Computed values

Crystal; Space group; Theory; net magnetic moment μ [μB/atom]
Cr₂O₅·H₂O; P1, no. 1; r²SCAN; 0.00
Mn₇PoO₁₂; Pmm2, no. 25; r²SCAN; 1.45